When PbGe7 [P3m1] (+3.6% uniaxial strain along [1-100], other dimensions held) is calculated with GGA-PBE, the density of states within about 0.2 eV of the Fermi energy is 0.148 states/eV per atom and the tension-positive uniaxial stress is 3.155 GPa.

We ran r²SCAN on Pd₃Pt₂Ge₂Si₃ [P3m1] (at 10 GPa) and found that its density of states within about 0.2 eV of the Fermi energy is 0.379 states/eV per atom.

When V₂Al₃As₃ [R32] (nonmagnetic calculation) is calculated with RPBE, the density of states within about 0.2 eV of the Fermi energy is 0.974 states/eV per atom.

We ran r²SCAN on GePb₂ [P-3m1] and found that its density of states within about 0.2 eV of the Fermi energy is 0.206 states/eV per atom.

When niobium(IV) sulfide (NbS₂) [P-3m1] (at 8 GPa) is calculated with rVV10, the density of states within about 0.2 eV of the Fermi energy is 0.465 states/eV per atom and the average vF is 5.584 10⁵ m/s.

When Sn₂CuAu [P-3m1] (-2.4% [0001] uniaxial strain) is calculated with GGA-PBE, the density of states within about 0.2 eV of the Fermi energy is 0.338 states/eV per atom, the average vF is 11.37 10⁵ m/s, the energy relative to the unstrained structure is 4.736 meV atom⁻¹ and the tension-positive uniaxial stress is -3.040 GPa.

When C15 BiAu₂ (at 1.5 GPa) is calculated with GGA-PBE, the density of states within about 0.2 eV of the Fermi energy is 0.227 states/eV per atom.

We ran GGA-PBE on TiNbSiGe [Pm] and found that its density of states within about 0.2 eV of the Fermi energy is 0.553 states/eV per atom.

We ran revPBE on hexagonal Ni2In [P63/mmc] (remark: doubtful) and found that its density of states within about 0.2 eV of the Fermi energy is 0.677 states/eV per atom.

When GaIn₄PAs₄ [I4mm] is calculated with GGA-PBE, the density of states within about 0.2 eV of the Fermi energy is 0.560 states/eV per atom.

We ran r2SCAN+rVV10 on PbLiN [P4₂/mmc] (at 6 GPa) and found that its density of states within about 0.2 eV of the Fermi energy is 0.214 states/eV per atom.

When BeAu [P2₁3] is calculated with GGA-PBE, the density of states within about 0.2 eV of the Fermi energy is 0.233 states/eV per atom.

We ran SCAN on ZnCd₃N [Pm-3m] and found that its density of states within about 0.2 eV of the Fermi energy is 0.399 states/eV per atom.

We ran GGA-PBEsol on Ta [Im-3m] and found that its density of states within about 0.2 eV of the Fermi energy is 1.305 states/eV per atom, its average vF is 6.148 10⁵ m/s and its Tm is 2962 K. When it is measured, the melting point is 3000 °C (approximate).

We ran GGA-PBE on MgTi [R-3m] and found that its density of states within about 0.2 eV of the Fermi energy is 0.760 states/eV per atom.

When TaTiC₂ [R3m] is calculated with GGA-PBE, the density of states within about 0.2 eV of the Fermi energy is 0.360 states/eV per atom and the average vF is 4.839 10⁵ m/s.